Calculated properties

rev-vdW-DF2 gives YP (Fm-3m) a density of states N(E) averaged over approximately EF ± 0.2 eV of 0.104 states/eV per atom, an arithmetic mean of the Voigt and Reuss shear moduli of 63.20 GPa, a VRH-averaged elastic modulus E of 153.6 GPa, a C11 of 214.9 GPa, a C12 of 27.11 GPa and a C44 of 48.24 GPa. RPBE gives Cu2Sc (I4/mmm) (at a pressure of 5 GPa) a density of states N(E) averaged over approximately EF ± 0.2 eV of 0.393 states/eV per atom and a mean magnitude of the group velocity on the Fermi surface of 4.975 10⁵ m/s. revPBE predicts that a sheet of NbWS2Se2 (+1.6% biaxial strain in its plane) has a density of states N(E) averaged over approximately EF ± 0.2 eV of 0.476 states/eV per atom. r2SCAN predicts that CoPtNi (I4mm) has a density of states N(E) averaged over approximately EF ± 0.2 eV of 0.795 states/eV per atom, a mean magnitude of the group velocity on the Fermi surface of 4.119 10⁵ m/s, a spin polarization near EF of -59.28 % and a maximum site-projected spin moment of 2.072 μB. PBEsol predicts that NbTaAl6 (C2/m) (-1% biaxial strain in the (001) plane) has a density of states N(E) averaged over approximately EF ± 0.2 eV of 0.139 states/eV per atom. PBE gives C11b CuHf2 (constrained to the Hf2Pd lattice) a density of states N(E) averaged over approximately EF ± 0.2 eV of 0.589 states/eV per atom and a mean magnitude of the group velocity on the Fermi surface of 3.629 10⁵ m/s. PBEsol gives zeta-Nb4C3 (-1.5% axial strain along [11-20] at fixed cross-section) a density of states N(E) averaged over approximately EF ± 0.2 eV of 0.374 states/eV per atom, an elastic strain energy of 4.241 meV atom⁻¹ and a σ (uniaxial, tension positive) of -7.279 GPa. PBE predicts that NiAs-type BiPt has a density of states N(E) averaged over approximately EF ± 0.2 eV of 0.480 states/eV per atom and a mean magnitude of the group velocity on the Fermi surface of 8.727 10⁵ m/s. PBE predicts that BaSrMgReO6 (F-43m) (-1.5% uniaxial strain along [001]) has a density of states N(E) averaged over approximately EF ± 0.2 eV of 0.389 states/eV per atom, a spin polarization near EF of 77.19 %, a maximum site-projected spin moment of 0.722 μB, an elastic strain energy of 1.639 meV atom⁻¹ and a σ (uniaxial, tension positive) of -2.568 GPa. PBEsol predicts that CoRuSi4 (R-3m) (at a pressure of 20 GPa) has a density of states N(E) averaged over approximately EF ± 0.2 eV of 0.323 states/eV per atom. PBEsol predicts that FePtPd2Ni4 (Pmm2) (-0.5% biaxial strain in the (010) plane) has a density of states N(E) averaged over approximately EF ± 0.2 eV of 1.122 states/eV per atom, a spin polarization near EF of -52.63 %, a maximum site-projected spin moment of 2.900 μB, an elastic strain energy of 0.523 meV atom⁻¹ and a mean in-plane stress σ∥ (positive = tensile) of -1.372 GPa. LDA (VWN) gives SiSn (Pm-3m) a density of states N(E) averaged over approximately EF ± 0.2 eV of 0.538 states/eV per atom and a mean magnitude of the group velocity on the Fermi surface of 14.27 10⁵ m/s.